First-principles data

Crystal	Symmetry	Method	Volume [Å³/atom]
LiMnCrF6	P42nm	r2SCAN+U	11